Simulation summary

InGaZnO₄ (amorphous, low density, 4.75 g/cm³), O atom (bonded to 2 In and 1 Ga; 2.79 Å from the defect) at interstitial H (charge -1; as H on metal; nearest metals Ga at 1.5 Å, In at 3.0 Å, Ga at 3.2 Å, Ga at 3.4 Å and Ga at 3.5 Å) / r2SCAN meta-GGA (remark: such values missed their lab check; a learned potential made the glass; usually not the lowest form at this charge) / oxygen-17 quadrupolar coupling C_Q: 4.83 MHz / electric field gradient asymmetry parameter: 0.12